ordered In0.5Al0.5P (No. 115), Au at the In position by r2SCAN meta-GGA -> Bader charge of the Au atom in charge state +1 -0.11 e, Bader charge of the Au atom in charge state -1 -0.16 e, Bader charge of the Au atom in charge state -2 -0.22 e
O6Pb2TiZr (No. 160), Au interstitial by r2SCAN meta-GGA -> Bader charge of the Au atom in charge state +5 1.03 e, Bader charge of the Au atom in charge state +3 0.99 e, Bader charge of the Au atom in charge state +1 0.27 e, Bader charge of the Au atom in charge state -1 -0.44 e